DFT (PBEsol) gives Ti2CdN (space group Cmcm) (on the lattice of Zr2CdN) a density of states N(E) averaged over approximately E$_F$ ± 0.2 eV of 0.758 states/eV per atom.

PBEsol+SOC predicts that MgMoBr6 (space group R-3) has a density of states N(E) averaged over approximately E$_F$ ± 0.2 eV of 0.467 states/eV per atom, a highest spin magnetic moment among all atomic sites of 1.665 μ_B and a maximum on-site orbital magnetic moment (absolute value) of 0.072 μ_B.

r2SCAN meta-GGA gives MAX-phase V$_2$CGe (strained +1.12% in shear between [1$\bar{1}$00] and [11$\bar{2}$0]) a density of states N(E) averaged over approximately E$_F$ ± 0.2 eV of 0.605 states/eV per atom, a strain energy per atom of 0.418 meV/atom and a shear stress τ of 1.019 GPa.

DFT (PBEsol) predicts that ZrTaAs$_2$ (space group No. 187) has a density of states N(E) averaged over approximately E$_F$ ± 0.2 eV of 0.508 states/eV per atom, a VRH shear modulus G of 66.51 GPa, a Young's modulus (Voigt–Reuss–Hill average) of 173.7 GPa, a c$_{11}$ of 195.7 GPa, a c$_{12}$ of 108.4 GPa and a c$_{13}$ of 131.4 GPa.